1. Ag4GeP10 (R3m), at 600 K: r2SCAN wavenumber below which modes carry 50% of the heat in a polycrystal with 100 nm grains 38 1/cm, wavenumber below which modes carry 90% of the heat in a polycrystal with 100 nm grains 140 1/cm
2. NiCr2S4 (C2/m), at 300 K: r2SCAN wavenumber below which modes carry 50% of the heat in a polycrystal with 100 nm grains 90 1/cm, wavenumber below which modes carry 90% of the heat in a polycrystal with 100 nm grains 192 1/cm
3. Sr2FeRhO6 (R-3), temp. 300 K: r²SCAN+U wavenumber below which modes carry 50% of the heat in a polycrystal with 100 nm grains 124 1/cm, wavenumber below which modes carry 90% of the heat in a polycrystal with 100 nm grains 358 1/cm
4. minium (Pb3O4), temp. 300 K: r2SCAN wavenumber below which modes carry 50% of the heat in a polycrystal with 100 nm grains 40 1/cm, wavenumber below which modes carry 90% of the heat in a polycrystal with 100 nm grains 286 1/cm
5. TcO2 (P2_1/c), temp. 300 K: r2SCAN wavenumber below which modes carry 50% of the heat in a polycrystal with 100 nm grains 135 1/cm, wavenumber below which modes carry 90% of the heat in a polycrystal with 100 nm grains 274 1/cm
6. AlSbO4 (I4_1md), temp. 600 K: r2SCAN wavenumber below which modes carry 50% of the heat in a polycrystal with 100 nm grains 130 1/cm, wavenumber below which modes carry 90% of the heat in a polycrystal with 100 nm grains 335 1/cm
7. Al3AsTe3 (Cm), temp. 600 K: r²SCAN+rVV10 wavenumber below which modes carry 50% of the heat in a polycrystal with 100 nm grains 59 1/cm, wavenumber below which modes carry 90% of the heat in a polycrystal with 100 nm grains 105 1/cm
8. TlMnCl3 (Pnma), temp. 300 K: r²SCAN+U+rVV10 wavenumber below which modes carry 50% of the heat in a polycrystal with 100 nm grains 29 1/cm, wavenumber below which modes carry 90% of the heat in a polycrystal with 100 nm grains 159 1/cm
9. beta-Ca3Al2N4, temp. 600 K: r2SCAN wavenumber below which modes carry 50% of the heat in a polycrystal with 100 nm grains 99 1/cm, wavenumber below which modes carry 90% of the heat in a polycrystal with 100 nm grains 453 1/cm
10. DyMoB4 (Pbam), at 300 K: r2SCAN wavenumber below which modes carry 50% of the heat in a polycrystal with 100 nm grains 109 1/cm, wavenumber below which modes carry 90% of the heat in a polycrystal with 100 nm grains 397 1/cm
11. Ga2Te2Se (Cc), at 300 K: r²SCAN+rVV10 wavenumber below which modes carry 50% of the heat in a polycrystal with 100 nm grains 37 1/cm, wavenumber below which modes carry 90% of the heat in a polycrystal with 100 nm grains 84 1/cm
12. YPSe2S2 (P-1), temp. 600 K: r²SCAN+rVV10 wavenumber below which modes carry 50% of the heat in a polycrystal with 100 nm grains 34 1/cm, wavenumber below which modes carry 90% of the heat in a polycrystal with 100 nm grains 109 1/cm
13. HfZr2Pt4Sb4 (I-42m), at 300 K: r2SCAN wavenumber below which modes carry 50% of the heat in a polycrystal with 100 nm grains 56 1/cm, wavenumber below which modes carry 90% of the heat in a polycrystal with 100 nm grains 141 1/cm
14. alpha-CaH2, temp. 600 K: r2SCAN wavenumber below which modes carry 50% of the heat in a polycrystal with 100 nm grains 129 1/cm, wavenumber below which modes carry 90% of the heat in a polycrystal with 100 nm grains 226 1/cm
15. Ga3AsSe3 (Cm), temp. 300 K: r²SCAN+rVV10 wavenumber below which modes carry 50% of the heat in a polycrystal with 100 nm grains 61 1/cm, wavenumber below which modes carry 90% of the heat in a polycrystal with 100 nm grains 104 1/cm
16. Sr2RuH6 (Fm-3m), temp. 300 K: r2SCAN wavenumber below which modes carry 50% of the heat in a polycrystal with 100 nm grains 95 1/cm, wavenumber below which modes carry 90% of the heat in a polycrystal with 100 nm grains 144 1/cm